* pre-reactive complex for gas-phase ligand exchange between NbI5 and Al(CH3)2Cl to form NbClI4 and Al(CH3)2I, singlet: PW6B95-D3(BJ)//ωB97X-D3(BJ) (remark: not checked against measurements) enthalpy at 298 K relative to the separated reactants -43.4 kJ/mol
* ferroelectric orthorhombic HfO2, La_Hf-Ta_Hf complex, charge +1, spin 1/2, about C1 symmetry, nucleus: Ta with 7 O at 1.93 to 2.24 Å, part of the defect, 5.1 Å from the atom with the most spin: r2SCAN on HSE06 geometries (remark: transition-metal guests' couplings missed their lab check; a lower, rearranged state exists; the electron may be partly the host's own; the isotropic part lacks core polarization; in a test radical the isotropic part was over 25% off the all-electron value) axial ¹⁸¹Ta hyperfine coupling b (A∥ = a + 2b) 0.17 MHz
* Si(100)-(2×1):H with one H bonded to each Si of every dimer, band of the symmetric B-Cl stretch of Cl bonded to B (mixed with the Si-B stretch of B bonded to two Cl and Si; motion of the slab's own bonds; the lower in wavenumber of 2 such; one mode per cell) at the reacting site after the step Si-H* + BCl3 → Si-BCl2* + HCl, 1.2 nm² cell: PBEsol (remark: not checked against measurements; the product may have lower forms; less sure, as it couples to atoms that were held) infrared intensity (per cell, field normal to the surface) 2.5 km/mol
* wurtzite AlN with Zr on 6.25% of the cation sites and compensating vacancies on 2.08% of the cation sites, (0001) film at +3% biaxial strain, one quasi-random Al44Zr3N48 cell, uniform polarization reversal through the layered hexagonal structure: r2SCAN+rVV10 (remark: not checked against measurements) switching barrier 142.1 meV per formula unit, energy of the reversed state relative to the start, with the dopants left in place 0.1 meV per formula unit, spontaneous polarization (half the charge switched along c) 109.9 μC/cm²
* 4H-SiC, C_Si-C_Si complex, 4H polytype, charge +1, C1 symmetry: RPBE at r2SCAN's lattice mean distance from C to 3 C neighbours (for the defect's C with the shorter distance to its nearest C) 1.537 Å, bond length C-C (the 4th shortest at the defect) 1.569 Å
* splitting of chemisorbed SiBr3CH3 into adsorbed SiBr2CH3 and a bromine adatom on Si-terminated Mo5Si3(110): RPBE//rev-vdW-DF2 (remark: not checked against measurements; an adsorbed state has a lower form, perhaps behind a barrier) reaction energy (each species adsorbed separately) -0.93 eV
* the aqueous cleavage of the P-O bond of PO(OH)2-OPO(OH)2 (a cluster model of phosphosilicate glass) by HF2⁻, 3 further explicit waters, etchant at 1 mol/L, associative path: ωB97M-V/SMD//B3LYP-D4 (remark: this method missed its lab check) gas-phase electronic part of the Gibbs energy barrier at 25 °C 92.1 kJ/mol, continuum solvation part of the Gibbs energy barrier at 25 °C -8.9 kJ/mol, zero-point part of the Gibbs energy barrier at 25 °C 2.7 kJ/mol, thermal enthalpy part of the Gibbs energy barrier at 25 °C -1.9 kJ/mol, entropic (-TΔS) part of the Gibbs energy barrier at 25 °C 4.4 kJ/mol
* α-cristobalite SiO2(101) with 4.9 single silanols per nm², gain peak (mostly the O-H stretch of OH bonded to Hf and Si) in the infrared difference spectrum (after less before, reacting groups only, field normal to the surface, 20 cm-1 line width) of the step O-HfBr3* + H2O → O-HfBr2(OH)* + HBr (earlier: HfBr4 binds at O-H and loses Br as HBr), 1.6 nm² cell: r2SCAN+rVV10 (remark: such values missed their lab check in r2SCAN+rVV10; the product may have lower forms) harmonic wavenumber 3732 cm-1
* O_i near the a-Al2O3/a-In3GaZn2O8 interface, 1.4 Å into the amorphous Al2O3 from interface 2, bonded to 1 Al + 2 O at charge +2, bonded to 3 Al + 1 In at charge -2: HSE06 (remark: one site in one model; this method missed its lab check) effective correlation energy U (charge +1) 0.22 eV, effective correlation energy U (charge 0) 1.50 eV
* interstitial O in non-crystalline In-Zn oxide of metal ratio In:Zn = 2:1, at a site where it rests at charge 0 as a peroxide ion, with O bonded to In at 2.21 Å, In at 2.27 Å, In at 2.27 Å, and O bonded to In at 2.09 Å, In at 2.36 Å, In at 2.64 Å, Fermi level at the conduction band minimum, against ½O2: HISS (remark: a learned potential made the glass; not checked against measurements, and a related check on crystals missed; one site in one model; includes a lasting rearrangement of the glass) formation energy (charge -2) -1.50 eV
* O adsorbed at 3.1 per nm² on Ge(100)-(2×1) with one Cl terminating each dimer atom, 1.28 nm² cell: r2SCAN+rVV10 (remark: a rebuilt layer, which a real surface needn't reach; this method missed its lab check on level shifts) highest occupied level of the slab's upper half (relative to vacuum) -6.38 eV, lowest unoccupied level of the slab's upper half (relative to vacuum) -5.05 eV
* gaseous Cl2, name: chlorine: binary-encounter-Bethe (BEB) theory on G0W0 levels//ωB97X-D3(BJ) (remark: not checked against measurements) electron-impact ionization rate coefficient (Maxwellian electrons, kT = 2 eV) 1.1e-16 m³/s, electron-impact ionization rate coefficient (Maxwellian electrons, kT = 3 eV) 1.1e-15 m³/s, electron-impact ionization rate coefficient (Maxwellian electrons, kT = 5 eV) 8.1e-15 m³/s, electron-impact ionization rate coefficient (Maxwellian electrons, kT = 10 eV) 4.6e-14 m³/s
* W2C (space group P-31m), Zn_i diffusion: r2SCAN Bader charge of Zn (at the transition state) -0.18 e, magnetic moment of Zn (at the transition state) 0 μB, relaxation volume (at the transition state) 14.6 Å³, shortest Zn-W distance (at the transition state) 2.25 Å, shortest Zn-C distance (at the transition state) 2.66 Å
* C-type Y2O3, Al_Y-Al_Y complex, charge 0, C1 symmetry, local vibrational mode: the 2nd highest of 3, mainly a stretch of O-Al: r2SCAN (remark: its lab check passed, but had no case like this; the structure may be metastable in r2SCAN; may lie within the host's longitudinal optical band) harmonic wavenumber 648 cm-1, harmonic wavenumber (¹⁸O in place of ¹⁶O at an O 1.83 Å from the defect's Al) 632 cm-1
* amorphous In-Ga-Zn oxide (In:Ga:Zn = 1:3:2), Zn atom (bonded to 4 O; 3.55 Å from the defect) at an O vacancy holding one H (charge +1; as H on metal; the missing O was bonded to 3 Ga; nearest metals Ga at 1.8 Å, Ga at 1.8 Å, Ga at 3.3 Å, Ga at 3.4 Å and Ga at 3.4 Å): r2SCAN (remark: not checked against measurements; a learned potential made the glass; without the cell's charged background, about 0.2 eV higher per unit of positive charge; with the core hole its sign may differ) initial-state Zn 1s binding-energy shift (relative to its element's mean in the defect-free film) -0.43 eV, initial-state Zn 1s binding-energy shift (relative to the same atom without the defect) -0.01 eV
* the reaction TiCpCl3* → TiCpCl2* + Cl* on Si-terminated C54-TiSi2(111) precovered with 3.3 (Cp) per nm², 1.82 nm² cell: RPBE//rev-vdW-DF2 (remark: only an estimate, as no saddle converged; the reactant is unbound in this method, so this means little) activation barrier from the adsorbed reactant 0.54 eV
* H3PO4-assisted hydrolysis of the Si–Si bond in the silicon cluster model SiH2F-SiH3 in aqueous solution, 3 further explicit waters, etchant at 1 mol/L, associative path: ωB97M-V/SMD//B3LYP-D4 (remark: this method missed its lab check; the vibrations don't confirm a saddle) electronic energy of the second transition state relative to the separated reactants (Si-Si breaks) 53.9 kJ/mol
* surface reaction CH3NH2_ads → CH3_ads + NH2_ads on Ni2Al3(10-11), Al termination: optB88-vdW//rev-vdW-DF2 (remark: the same calculation in rev-vdW-DF2 missed its lab check) activation barrier from the adsorbed reactant 1.61 eV, energy of the transition state relative to the gas-phase reactant 0.29 eV
* baddeleyite (ZrO2), Ti_Zr, net spin 0 μB at charge 0 and 1 μB at charge -1: DD-r2SCAN + one-dimensional multiphonon theory with HSE06 coupling (remark: depends on where the coupling is taken; such values missed their lab check badly, and real capture can be far faster) direct multiphonon capture cross-section at 300 K (electron capture at charge 0) 1.2e-15 cm²
* amorphous mixed oxide of indium, gallium and zinc in the atomic proportions 2:1:3, In atom (bonded to 6 O; 3.65 Å from the defect) at an O vacancy holding one H (charge +1; as H on metal; the missing O was bonded to 2 In and 1 Ga; nearest metals In at 2.1 Å, In at 2.3 Å, Ga at 2.7 Å, Zn at 3.0 Å and Ga at 3.2 Å): r2SCAN (remark: not checked against measurements; a learned potential made the glass; includes a lasting rearrangement of the glass; without the cell's charged background, about 0.2 eV higher per unit of positive charge; with the core hole its sign may differ) initial-state In 1s binding-energy shift (relative to its element's mean in the defect-free film) -0.05 eV, initial-state In 1s binding-energy shift (relative to the same atom without the defect) 0.00 eV
* (0001) surface of β-Si3N4 bearing 6.0 NH2 and 6.0 NH per square nanometer, band of the wag of NH2 bonded to Hf and Si (the lower in wavenumber of 2 such; one mode per cell) at the reacting site after the step N-HfCl2(NH2)* + NH3 → N-HfCl(NH2)2* + HCl (earlier: HfCl4 binds at N-H and loses Cl as HCl, then NH3 replaces the grafted group's Cl with NH2, releasing HCl), 1.5 nm² cell: PBEsol (remark: not checked against measurements; the product may have lower forms) infrared intensity (per cell, field normal to the surface) 20 km/mol
* gaseous InH(OiPr), name: hydrido(isopropoxo)indium: binary-encounter-Bethe (BEB) theory on G0W0 levels//ωB97X-D3(BJ) (remark: not checked against measurements) total electron-impact ionization cross section at 8 eV 0.0218 Å², total electron-impact ionization cross section at 10 eV 0.334 Å², total electron-impact ionization cross section at 12 eV 0.985 Å², total electron-impact ionization cross section at 15 eV 2.59 Å², total electron-impact ionization cross section at 20 eV 5.94 Å², total electron-impact ionization cross section at 30 eV 10.7 Å²
* gaseous As(NH2)3, name: triaminoarsine: binary-encounter-Bethe (BEB) theory on G0W0 levels//ωB97X-D3(BJ) (remark: not checked against measurements) electron-impact ionization rate coefficient (Maxwellian electrons, kT = 2 eV) 4.8e-16 m³/s, electron-impact ionization rate coefficient (Maxwellian electrons, kT = 3 eV) 3.4e-15 m³/s, electron-impact ionization rate coefficient (Maxwellian electrons, kT = 5 eV) 1.9e-14 m³/s, electron-impact ionization rate coefficient (Maxwellian electrons, kT = 10 eV) 9.3e-14 m³/s
* amorphous ternary oxide containing indium and zinc in a mole ratio of 5 to 1, O atom (neighbours Zn at 1.99 Å (which has 4 O), In at 2.10 Å (5 O), In at 2.20 Å (5 O), In at 2.38 Å (5 O); 3.97 Å from the defect) at an O vacancy (charge +2; the missing O was bonded to 4 In; nearest metals In at 2.2 Å, In at 2.2 Å, In at 2.4 Å, In at 2.4 Å and In at 3.0 Å), 1 eV broadening, energy scale calibrated to ZnO's measured peak: r2SCAN with half a core hole (remark: not checked against measurements; a learned potential made the glass) peak cross-section of the O K-edge absorption (1st of 2 peaks) 1.21 Mb, peak cross-section of the O K-edge absorption (2nd of 2 peaks) 0.91 Mb
* amorphous mixed oxide of indium, gallium and zinc in the atomic proportions 3:2:1, O atom (bonded to 2 In and 2 Ga; 2.68 Å from the defect) at an O vacancy holding one H (charge +1; as H on metal; the missing O was bonded to 1 In, 2 Ga and 1 Zn; nearest metals Ga at 1.9 Å, In at 2.4 Å, Zn at 2.5 Å, Ga at 2.6 Å and Ga at 3.5 Å): LAK on r2SCAN geometries (remark: such values missed their lab check; a learned potential made the glass) quadrupole coupling C_Q of ¹⁷O 3.11 MHz
* monoclinic Ga2O3, Li_Ga-N_O complex, charge 0, spin 1/2, on the O site with 3 Ga at a mean 1.91 Å and the Ga site with 6 O at a mean 2.00 Å, about C1 symmetry, nucleus: Ga with 5 O at 1.94 to 2.03 Å and 1 N at 2.11 Å, 2.11 Å from the atom with the most spin: PBEsol on HSE06 geometries (remark: the isotropic part lacks core polarization) isotropic ⁶⁹Ga hyperfine coupling a -50.2 MHz, axial ⁶⁹Ga hyperfine coupling b (A∥ = a + 2b) 1.36 MHz
* bare Al(111), N atom (in NH2; bonded to 2 H, and to 2 Al of the surface) of the adsorbed product of the step NH3 → NH2* + H* (NH3 dissociates at a bond to H), coverage 0.91 per nm²: RPBE ΔSCF on r2SCAN+rVV10 geometries (remark: not checked against measurements; the product may have lower forms) core-level N 1s binding-energy shift (relative to N bonded to 3 H in gaseous NH3, after adding the adsorbate-free surface's work function) -3.02 eV
* amorphous Ga-Zn oxide (Ga:Zn = 1:2), O atom (bonded to 1 Ga and 3 Zn; 2.95 Å from the defect) at an O vacancy holding one H (charge +1; as H on metal; the missing O was bonded to 1 Ga and 2 Zn; nearest metals Ga at 1.7 Å, Zn at 1.9 Å, Zn at 3.3 Å, Zn at 3.3 Å and Ga at 3.3 Å): LAK on r2SCAN geometries (remark: such values missed their lab check; a learned potential made the glass) quadrupole coupling C_Q of ¹⁷O 2.48 MHz
* reactant complex of the gas-phase oxidative addition Cu(hfac) + SiH2Cl2 → CuH(SiHCl2)(hfac), singlet; hfac: hexafluoroacetylacetonate: PBE0-D3(BJ)//ωB97X-D3(BJ) (remark: not checked against measurements) enthalpy at 298 K relative to the separated reactants -71.5 kJ/mol
* tetragonal PbTiO3(001) thin film (space group P4mm) with iridium (001) top and bottom electrodes shorted together, 16 cation planes thick, ending in TiO2 below and PbO above, fcc Ir strained to fit the film, abrupt single-domain model, polarized toward the top interface, planes counted from the interface that the polarization points away from: r2SCAN+rVV10 (remark: not checked against measurements) mean cation Bader charge in cation plane 7 2.28 e, mean cation Bader charge in cation plane 8 1.42 e, mean cation Bader charge in cation plane 9 2.28 e, mean cation Bader charge in cation plane 10 1.42 e, mean cation Bader charge in cation plane 11 2.28 e, mean cation Bader charge in cation plane 12 1.42 e
* the reaction Mo(N(CH3)2)4* → Mo(N(CH3)2)3* + N(CH3)2* on Mo(110) precovered with 14.3 Zn per nm², 1.75 nm² cell: RPBE//rev-vdW-DF2 (remark: DFT didn't follow the whole path) activation barrier from the adsorbed reactant 2.70 eV, energy of the transition state relative to the gas-phase reactant 2.58 eV
* α-Al2O3(0001)-supported Nb_5 cluster (bare support), lowest form found, unreacted with the surface: PBEsol (remark: the same calculation in r2SCAN+rVV10 missed its lab check; the program warned about an electronic state; the flat form isn't level) binding energy per atom against free atoms (positive if bound) 5.67 eV